First-principles data

## AlKH2 [#63]
PET-OMat-S (machine-learned potential) results
bulk modulus: 18 GPa

## Fe4TiZr [#216]
SevenNet-0 (machine-learned potential) results
bulk modulus: 159 GPa

## Al5Co [#123]
MACE-MPA-0 (machine-learned potential) results
bulk modulus: 98 GPa

## PtSrSO6 [#149]
DFT (PBEsol) results
bulk modulus: 125 GPa

## Al2Te2BrI [Cm]
optPBE-vdW results
bulk modulus: 12 GPa

## MgZn3SeTe3 [R3m]
PET-MAD-S 1.6+D3(BJ) (machine-learned potential) results
bulk modulus: 49 GPa

## Ga3AuCa2 [#8]
DFT (PBEsol) results
bulk modulus: 64 GPa

## Cu3Au5 [#123]
PET-OMAD-S (machine-learned potential) results
bulk modulus: 156 GPa

## InSc2Cu3O6 [#12]
DFT (PBEsol) results
remark: doubtful: it relaxed to a cell whose proportions differ from the given one's by over 8%
bulk modulus: 142 GPa

## Al3CuRh2 [#156]
PET-MAD-S 1.6 (machine-learned potential) results
bulk modulus: 135 GPa

## MoIrRuNb [#47]
MACE-MPA-0 (machine-learned potential) results
bulk modulus: 248 GPa

## Rb2GeClBr3 [Immm]
MACE-MPA-0 (machine-learned potential) results
bulk modulus: 16 GPa

## InNi6Sb [#187]
DFT (PBEsol) results
bulk modulus: 188 GPa

## CdCu2GeS2Se2 [#42]
CAM-B3LYP results
bulk modulus: 65 GPa

## Rh2Fe2SrBaP4 [#21]
DFT (PBEsol) results
bulk modulus: 99 GPa

## NaSbO2 [#15]
DFT (PBEsol) results
remark: doubtful: it relaxed to a cell whose proportions differ from the given one's by over 8%
bulk modulus: 41 GPa